rhombohedral TiBiRu<sub>2</sub>O<sub>6</sub> (titanium bismuth ruthenium oxide) (No. 146) by vdW-DF-cx → net magnetic moment 0.10 μB per atom
trigonal ordered Cd<sub>0.5</sub>Zn<sub>0.5</sub>Se (No. 156) by PET-OMAD-S (machine-learned potential) → volume 25.2 Å³ per atom
trigonal V<sub>2</sub>SSe<sub>2</sub> (No. 164) by PBE+D3(BJ) → lattice constant a 3.686 Å, lattice constant c 9.638 Å, density 4.273 g/cm³, mean distance to the nearest neighbour 2.271 Å, shortest distance from V to its first shell of neighbours 2.164 Å, longest distance from V to its first shell of neighbours 2.430 Å
triclinic Al<sub>2</sub>Ge<sub>4</sub>O<sub>11</sub> (No. 2) by PBEsol+D3(BJ) (remark: doubtful: it includes the strain energy of another functional's geometry) → formation energy -2.03 eV per atom
ZrHfTe2Se2, nanosheet by HSE06 (remark: doubtful: the step to a band edge, which was taken from another method's bands, may not hold here) → calculated band gap 0.28 eV
honeycomb sodium iridate by PBEsol → net magnetic moment 0.17 μB per atom
rhombohedral InAlO<sub>3</sub> (indium aluminum oxide) (No. 155), under uniaxial strain of +1.5% in the [1-100] direction by PET-MAD-S 1.6 (machine-learned potential) → volume 10.6 Å³ per atom
rhombohedral nickel subsulphide (Ni<sub>3</sub>S<sub>2</sub>) (No. 155), +3% (0001) biaxial strain by MACE-MPA-0 (machine-learned potential) → energy relative to the unstrained cell 14.71 meV/atom, mean in-plane stress, positive in tension 5.537 GPa